## Cu₀.₄₉₂Au₀.₅₀₈ [Fm3̄m, #225], random solid solution
r²SCAN results
mixing energy: -5.4 meV/atom
interaction parameter: -0.022 eV per shared site
density: 14.77 g/cm³
volume above Vegard's law: 3.1 %